Simulation summary

Compound & Space group & System & Functional & Density of electronic states g(E) within roughly 0.2 eV on either side of the Fermi level [states/eV per atom] & Strain energy per atom [meV atom⁻¹] & Tangential stress [GPa] \\
\hline
trigonal GaIn2N2As & P3m1, trigonal & +4.5% shear strain between [1-100] and [11-20] & DFT-PBEsol & 0.097 & 5.707 & 2.180 \\